First-principles data

compound	space group	system	method	remark	result
monoclinic Nb₂Te₃ (niobium telluride)	#12	(100) surface plane, thickness t = 18.6 Å	HSE12	-	average DOS within approximately ±0.2 eV of the Fermi level 0.318 states/eV per atom
monoclinic LiVTiSe₄ (lithium vanadium titanium selenide)	#8	(010) surface plane, thickness t = 8.7 Å	DFT-LDA	-	average DOS within approximately ±0.2 eV of the Fermi level 0.560 states/eV per atom; spin polarization near the Fermi level 24.12 %; largest on-site spin moment 1.456 μB
HfTaC2	P4/nmm	-	HLE17	-	average DOS within approximately ±0.2 eV of the Fermi level 0.295 states/eV per atom
rhombohedral Sc-Pd-Au compound ScPd₃Au₃(101̄1) surface	#148	thickness t = 11.8 Å	v2-sregTM	-	average DOS within approximately ±0.2 eV of the Fermi level 0.442 states/eV per atom
monoclinic Sn₂SiGe₂(110) surface	#12	thickness t = 9.7 Å	TM	doubtful	average DOS within approximately ±0.2 eV of the Fermi level 0.473 states/eV per atom
orthorhombic La-Zn-In compound La₆ZnIn₅(010) surface	#65	thickness t = 16.4 Å	GGA-PBEsol	doubtful: the cells may differ in a second way, such as a distortion that only some of them made, so their differences needn't come from the stated change	average DOS within approximately ±0.2 eV of the Fermi level 0.730 states/eV per atom
orthorhombic Ca-Cu-In compound CaCuIn₂(010) surface	#63	thickness t = 10.6 Å	vdW-DF3-opt1	-	average DOS within approximately ±0.2 eV of the Fermi level 0.374 states/eV per atom
SrHfB2C2	P-3m1	(11-20) surface, 4.4 Å film	GGA-PBEsol	-	average DOS within approximately ±0.2 eV of the Fermi level 0.489 states/eV per atom
orthorhombic Pd-Au compound Pd₃Au₄	#71	-	HSE	-	average DOS within approximately ±0.2 eV of the Fermi level 0.237 states/eV per atom
tetragonal V-Mo compound V₈Mo(101) surface	#139	thickness t = 8.5 Å	HSE	-	average DOS within approximately ±0.2 eV of the Fermi level 0.943 states/eV per atom
Sc3SnO	P4/mbm	(100) surface, 6.2 Å film	HSE	-	average DOS within approximately ±0.2 eV of the Fermi level 0.590 states/eV per atom
tetragonal Fe-Pd compound Fe₃Pd₅(110) surface	#123	thickness t = 9.6 Å	GGA-PBEsol	-	average DOS within approximately ±0.2 eV of the Fermi level 0.771 states/eV per atom; spin polarization near the Fermi level -61.80 %; largest on-site spin moment 3.252 μB
AuIn8Bi2	-	(100) film, about 8 Å thick (on the ordered crystal's own axes), with Ga for the outermost In	r²SCAN	-	average DOS within approximately ±0.2 eV of the Fermi level 0.518 states/eV per atom
Os-Al compound OsAl	-	film with its surfaces parallel to the (110) planes, approx. thickness 11 Å, Ir instead of the outermost Os	WC	-	average DOS within approximately ±0.2 eV of the Fermi level 0.666 states/eV per atom
tetragonal Hf-Ru-Ir compound Hf₄Ru₃Ir(100) surface	#139	thickness t = 9.1 Å	r²SCAN	-	average DOS within approximately ±0.2 eV of the Fermi level 0.514 states/eV per atom
Pd5Ge	C2/m	(110) surface, 8.9 Å film	SOGGA	-	average DOS within approximately ±0.2 eV of the Fermi level 0.729 states/eV per atom
tetragonal Pd-Ag compound Pd₅Ag₄(100) surface	#139	thickness t = 8.4 Å	GGA-PBEsol	-	average DOS within approximately ±0.2 eV of the Fermi level 0.832 states/eV per atom
rhombohedral Ti₂Au₂C (titanium gold carbide)	#166	-	GGA-PBEsol	-	average DOS within approximately ±0.2 eV of the Fermi level 0.469 states/eV per atom; arithmetic mean of the Voigt and Reuss shear moduli 66.81 GPa; Hill Young's modulus E_H 177.1 GPa; stiffness matrix element C11 251.3 GPa; stiffness matrix element C12 114.2 GPa; stiffness matrix element C13 126.0 GPa
tetragonal Ru-Rh-Ni-Al compound Ru₂RhNi₂Al₅(110) surface	#99	thickness t = 6.3 Å	vdW-DF-C09	-	average DOS within approximately ±0.2 eV of the Fermi level 0.520 states/eV per atom
orthorhombic ZrNb₂VN₄ (zirconium niobium vanadium nitride)	#44	(100) surface plane, thickness t = 5.9 Å	GGA-PBEsol	-	average DOS within approximately ±0.2 eV of the Fermi level 0.739 states/eV per atom
hexagonal HfIrGe (hafnium iridium germanide)	#186	-	optB88-vdW	-	average DOS within approximately ±0.2 eV of the Fermi level 0.616 states/eV per atom
tetragonal Ti-Rh-Sn compound TiRh₂Sn(100) surface	#139	thickness t = 4.1 Å	GGA-PBEsol	-	average DOS within approximately ±0.2 eV of the Fermi level 1.036 states/eV per atom
Pt2AgZn2	-	(100) film, about 7 Å thick (on the ordered crystal's own axes), with Rh for the outermost Pt	HSE	-	average DOS within approximately ±0.2 eV of the Fermi level 0.356 states/eV per atom
orthorhombic Zr₂PdSi₂ (zirconium palladium silicide)	#71	(100) surface plane, thickness t = 7.6 Å	SG4	-	average DOS within approximately ±0.2 eV of the Fermi level 0.826 states/eV per atom